Task: estimate the r2SCAN+U result for AlNi2Na3O6 in C2/m.
Answer: formation energy per atom -1.86 eV/atom

Task: estimate the r²SCAN result for ThCa2Na2O5 in C2/m.
Answer: formation energy per atom -2.97 eV/atom

Q: What does r2SCAN+rVV10 give for Fr2GeTe5 in I4/mcm (nonmagnetic calculation)?
A: The formation energy per atom is -0.57 eV/atom.

Q: What does PBE give for RhNi7V2 in Pm?
A: The formation energy per atom is -0.17 eV/atom.